Computed values

Crystal  Space group  Case  Method  Remark  Result
gas-phase reaction ReF₆ + HI → ReF₅I + HF  -  -  ωB97X-D3(BJ)  -  length of the first reactant's rhenium–fluorine bond undergoing reaction 1.82 angstrom; MBO of the reacting Re–F bond in reactant 1 1.07; Hirshfeld charge of Re in the first reactant 0.92 e; d(H–I) of the reacting bond in the second reactant 1.61 angstrom; Mayer's bond order for the reacting hydrogen-iodine bond in the second-listed reactant 0.99
CH3 adsorbed on Si(111), with one H on each top Si atom  -  coverage 0.87 per nm², reacted: CH4 (with H from the surface, unbound)  RPBE-D3//r²SCAN+rVV10  not checked against measurements; other products may be lower  reactive adsorption energy from the gas (negative if exothermic) -1.43 eV
reaction 5 Mo((CH3)3CN)2(N(CH3)2)2(g) + 3/2 Si2H6(g) → Mo5Si3(s) + 10 CH3C(CH2)CH3(g) + 20 HCN(g) + 59/2 H2(g)  -  -  RPBE//rev-vdW-DF2  this method missed its lab check, putting depositions too far uphill  reaction energy (electronic) 32.58 eV; thermodynamic driving force as ΔG of reaction at 200 °C, each gas at 1 bar -10.50 eV; thermodynamic driving force as ΔG of reaction at 300 °C, each gas at 1 bar -17.91 eV; thermodynamic driving force as ΔG of reaction at 400 °C, each gas at 1 bar -25.38 eV
adsorbate-free Ni (111) facet  -  Cl atom (in Cl4Mo; bonded to Mo, and to Ni of the surface; one of 2 alike) of the adsorbed product of the step MoCl5 → MoCl4* + Cl*, surface coverage 1.20 nm⁻²  r²SCAN+rVV10  the product may have lower forms  Cl–Mo bond length 2.43 angstrom; Cl–Ni bond length to the surface 2.30 angstrom; z coordinate relative to the highest non-hydrogen atom of the slab without adsorbate 2.4 angstrom
amorphous TiO₂ with one added Ir atom  -  for q = +1, averaged over cells with only the lowest-energy site of each counted  r2SCAN meta-GGA  a learned potential made the glass  net Bader charge of Ir 0.73 e; net spin magnetization 0.0 Bohr magnetons
gaseous GaMe2(SiCl3)  -  name: dimethyl(trichlorosilyl)gallium  G0W0@ωB97X-D3(BJ)//ωB97X-D3(BJ)  not checked against measurements  binding energy of the occupied level numbered 2 from the HOMO, degenerate sets counted once 10.5 eV; binding energy of the occupied level numbered 3 from the HOMO, degenerate sets counted once 11.5 eV; binding energy of the occupied level numbered 4 from the HOMO, degenerate sets counted once 11.9 eV; binding energy of the occupied level numbered 5 from the HOMO, degenerate sets counted once 12.5 eV; binding energy of the occupied level numbered 6 from the HOMO, degenerate sets counted once 13.0 eV; binding energy of the occupied level numbered 7 from the HOMO, degenerate sets counted once 14.2 eV
orthorhombic GeAsSe  Pnna, no. 52  Bi-for-Se substitution  HSE06 hybrid DFT  not checked against measurements  emission linewidth at 300 K for hole capture by the -1 charge state 0.21 eV
gaseous Co(iPr-amd)2  -  name: bis(N,N'-diisopropylacetamidinato)cobalt  binary-encounter-Bethe (BEB) theory on Hartree-Fock orbitals with an ωB97M-V threshold  not checked against measurements; its ionization threshold is unsure  total electron-impact ionization cross section at 50 eV 47.0 Å²; total electron-impact ionization cross section at 70 eV 50.7 Å²; total electron-impact ionization cross section at 100 eV 50.1 Å²; total electron-impact ionization cross section at 200 eV 40.8 Å²; total electron-impact ionization cross section at 500 eV 24.4 Å²; total electron-impact ionization cross section at 1000 eV 15.0 Å²